First-principles data

Calculations on the cubic Fe(110)/tetragonal Ca₂ZnN₂(001) interface with r2SCAN+rVV10 yield a shortest distance across of 3.13 Å and an interface dipole of 2.89 eV.

With r2SCAN with HSE06 band edges, we obtain for Gd3Si5 on Si(110), with segregated Au (remark: this method failed its lab check; 4f levels left out) an electron barrier of 0.52 eV and a hole barrier of 0.60 eV.